Within r2SCAN ΔSCF on r2SCAN+rVV10 geometries, an O atom (in a molecule with no bond to the surface; bonded to H and O; accepting an H bond from O, donating an H bond to O) of intact adsorbed H2O2 on α-cristobalite SiO2(101) with 4.9 single silanols per nm² (coverage 0.61 per nm²) (remark: not checked against measurements; less sure, as electrons probably drifted into a level that the hole pulls down) is found to have an O 1s CLS vs. gaseous H$_{2}$O$_{2}$ (O site bonded to H and O) of -0.59 eV and a final-state (screening) part of the O 1s shift (relative to O bonded to H and O in gaseous H2O2) of -1.43 eV.
An O atom (neighbours Ga at 1.85 Å (which has 4 O), In at 2.13 Å (5 O), In at 2.14 Å (5 O)) in amorphous InGaZnO$_{4}$ with a low mass density of 4.75 g cm⁻³ (defect-free, melt-quenched sample 1) was studied in LAK ΔSCF on r2SCAN geometries (remark: not checked against measurements; a learned potential made the glass), where its O 1s chemical shift in binding energy, referenced to the average of all O sites in the defect-free film equals -0.02 eV.
Ruthenium substituting for hafnium in monoclinic hafnium dioxide (P2$_{1}$/c) (charge -2, atom: O with 3 Hf at 2.06 to 2.11 Å, 2.9 Å from the defect) was studied in r2SCAN ΔSCF (remark: such values missed their lab check), where its O 1s XPS chemical shift vs. the equivalent site in the defect-free crystal equals -1.15 eV, its O 1s BE shift referenced to the mean over O sites in the pristine host equals -0.90 eV, its initial-state O 1s binding-energy shift with respect to the corresponding site in the pristine crystal equals -1.09 eV and its final-state contribution to the O 1s core-level shift relative to the same site in the perfect crystal equals -0.06 eV.
A complex of a missing strontium atom and interstitial hydrogen in tetragonal strontium titanium oxide (I4/mcm) (charge -1, atom: O with 1 H at 0.97 Å, 2 Ti at 2.11 Å and 2 Sr at 2.78 to 2.80 Å, 1.0 Å from the defect) was studied in r2SCAN ΔSCF (remark: such values missed their lab check), where its O 1s XPS chemical shift vs. the equivalent site in the defect-free crystal equals 2.08 eV, its O 1s BE shift referenced to the mean over O sites in the pristine host equals 2.07 eV, its initial-state O 1s binding-energy shift with respect to the corresponding site in the pristine crystal equals 1.02 eV and its final-state contribution to the O 1s core-level shift relative to the same site in the perfect crystal equals 1.06 eV.
An O atom (bonded to 2 Si at 1.63 to 1.64 Å with an angle of 134°; 5.4 Å into the amorphous SiO2 from the interface at the C face (000-1) of 4H-SiC) in a stack of model 4 of the polar SiO$_{2}$/4H-SiC interfaces was studied in r2SCAN ΔSCF on HSE06 geometries (remark: atoms' shifts narrowly missed their lab check; one small model of the interface), where its O 1s chemical shift from the average binding energy in the bulk-like region of the amorphous SiO$_{2}$ equals 0.06 eV.
Within r2SCAN ΔSCF on r2SCAN+rVV10 geometries, an O atom (in C2H3O2; bonded to C, and to Zr of the surface) of reacted acetic acid (split into C2H3O2 (on Zr) and H (on O)) on ZrO$_{2}$($\bar{1}$11) (monoclinic, hydroxylated, bridging OH at 4.5 nm⁻²) (surface coverage 0.75 nm⁻²) (remark: not checked against measurements; other products may be lower) is found to have a ΔBE(O 1s) vs. O bonded to C in AcOH(g) of -1.77 eV, an O 1s initial-state shift vs. C-bound O in AcOH(g) of 0.20 eV and an O 1s final-state shift (screening part only) vs. C-bonded O in AcOH(g) of -1.97 eV.
Within PBEsol ΔSCF on r2SCAN geometries, silicon substituting for aluminum in sapphire (aluminium oxide) (charge +1, atom: O with 1 Si at 1.76 Å and 3 Al at 1.90 to 2.10 Å, 1.8 Å from the defect) (remark: such values missed their lab check) is found to have a ΔBE(O 1s) vs. defect-free bulk of 0.81 eV.